Computed values

gas-phase abstraction Mo(N(CH3)2)4 + OH → Mo(CH3NCH2)(N(CH3)2)3 + H2O; ωB97X-D3(BJ); r(C–H) of the reacting bond in the first reactant 1.10 Å; C–H Mayer bond order in the first reactant (reacting bond) 0.95; first reactant's Hirshfeld charge on molybdenum 0.64 e; first-reactant Hirshfeld net charge on the reacting C -0.08 e
180°-twisted PtSe₂ bilayer with AbC AcB stacking, under a vertical pressure of 4 GPa, sites lettered from the bottom, anions in capitals; HSE06 on r2SCAN+rVV10 geometries (remark: not checked against measurements); ΔV (electrostatic potential averaged over atomic sites, top layer − bottom layer) 129.4 mV
O vacancy close to the interface of polar 4H-SiC surfaces with nitrided SiO₂, 0.9 Å into the amorphous SiO2 from interface 1, the Si face, (0001), of 4H-SiC against nitrided SiO2; r2SCAN (remark: one site in one model; shallow levels aren't counted); stable charge state q for all Fermi levels in the 4H-SiC gap 0.00 e
bare Ru(0001), Br atom (bonded to 3 Ru of the surface) of reacted HBr (split into Br (on Ru) and H (on Ru)), coverage 0.99 per nm²; RPBE ΔSCF on r2SCAN+rVV10 geometries (remark: not checked against measurements; other products may be lower); Br 3d5/2 XPS chemical shift referenced to Br bonded to H in the free HBr molecule after addition of the adsorbate-free surface's work function -3.09 eV
Pd5Ga3 [Pbam], r2SCAN structure, axes c < a < b; LAK + Boltzmann transport with a constant mean free path (remark: the same calculation in r2SCAN missed its lab check; a component's sign depends on the scattering that is assumed); 295 K ordinary Hall coeff. (low field, B along a, − for electrons, + for holes) -1.94 ×10⁻¹⁰ m³/C; ordinary low-field Hall coefficient RH for B ∥ b at 295 K (negative for electrons) -4.78 ×10⁻¹⁰ m³/C; ordinary part of the weak-field Hall coefficient at 295 K for H//c (RH < 0 if electron-like) -3.44 ×10⁻¹⁰ m³/C; directional mean of the ordinary Hall coefficient for ωcτ ≪ 1 at 295 K (RH < 0 for electrons) -3.38 ×10⁻¹⁰ m³/C
substitutional H on an O site in amorphous indium gallium oxide (In/Ga = 2/1), 17 sampled sites that can trap electrons, Fermi level at the conduction band minimum; HISS (remark: a learned potential made the glass; not checked against measurements); fraction of sites with stable charge state +1 100 %
Σ9 (221)[1-10] symmetric tilt grain boundary in fluorite CoSi2; RPBE (remark: not checked against measurements; may include another fault beside the boundary; a lower structure may exist); work of separation per unit area 2.13 J/m²
bare W(110), reaction HfI4 → HfI3* + I* at a full inhibitor layer of ethanol (bound by EtOH → C2H5O* + ½ H2; 6.7 per nm²), less one molecule per cell,, 1.48 nm² cell; rev-vdW-DF2//r2SCAN+rVV10 (remark: not checked against measurements; a lower path may exist; from a constrained structure, not a true saddle; the inhibitors move aside, over an unknown barrier; the reference layer relaxed to a lower form; the top may be a constrained point on the way into the layer); ETS − E(separated reactants) 0.11 eV; shift of the transition-state energy by the inhibitor, inhibited less uninhibited surface, each at its best site 4.81 eV
rhombohedral barium titanium oxide, Ge-for-Ti substitution (GeTi); DD-RSH-CAM (remark: this charge state isn't settled); Ge–O nearest-neighbour bond length for charge +2 1.75 Å; off-center distance of the Ge dopant, charge state +2 0.32 Å; Ge–O nearest-neighbour bond length for charge +1 1.77 Å; off-center distance of the Ge dopant, charge state +1 0.23 Å; Ge–O nearest-neighbour bond length for charge 0 1.86 Å; off-center distance of the Ge dopant, charge state 0 0.08 Å
gas-phase electron-impact dissociative ionization Mo(NH₂) + e⁻ → Mo⁺ + NH₂ + 2e⁻; CCSD(T)//ωB97X-D3(BJ) (remark: not checked against measurements; a structure keeps a stray imaginary mode); thermochemical threshold at 0 K 9.78 eV
the gas-phase dissociative ionization e⁻ + Ir(PMe3) → Ir + PMe3⁺ + 2 e⁻; CCSD(T)//ωB97X-D3(BJ) (remark: not checked against measurements; includes a large, rough spin-orbit shift); thermochemical threshold at 0 K 10.69 eV
anatase TiO₂:Ga,Cl (2 Ga replacing Ti, 2 Cl replacing O, 8-formula-unit cell), lowest arrangement found, stress-free, space group P21, the ideal anatase cell's axes a ≤ b; PBEsol on r2SCAN+rVV10 geometries (remark: not checked against measurements; the anatase cell is probably only metastable); mean Born effective charge Z*aa of O -2.88 e; mean Born charge of oxygen in the b direction -2.88 e; mean cc component of the Born effective charge tensor of O -2.36 e; mean Born effective charge Z*aa of Cl -1.13 e; mean Born charge of chlorine in the b direction -1.13 e; mean cc component of the Born effective charge tensor of Cl -1.38 e
gas-phase reaction MoMe6 + H2O → MoMe5(OH) + CH4; ωB97M(2)//PBE0-D3(BJ) (remark: not checked against measurements); reaction enthalpy change, ΔH_rxn (298 K) -130.5 kJ/mol
Si(100)-(2×1), with one H on each dimer atom, inhibitor layer of acetylacetone (enol) (bound by Hacac + H* → C5H7O2* + H2), 1.18 nm² cell; ωB97M-V//r2SCAN+rVV10 (remark: r2SCAN+rVV10 missed its lab check on layers' densities and losses; this layer may not form); areal density at saturation (limit: no sites left, or further molecules bound more than 0.5 eV less strongly than the first) 3.4 molecules per nm²
dissociation of adsorbed NH₂N into adsorbed NH₂ and N on Ir(211); RPBE//rev-vdW-DF2 (remark: not checked against measurements); surface reaction energy ΔE, each adsorbate in its own cell -1.53 eV
Mo(NH₃)(PF₃)₅ adsorbate on the mixed molybdenum/nitrogen termination of beta-Mo₂N(001); optB88-vdW//rev-vdW-DF2 (remark: the same calculation in rev-vdW-DF2 missed its lab check); formation energy referenced to solid Mo and gas-phase HF, PH₃, NH₃ and H₂ -11.85 eV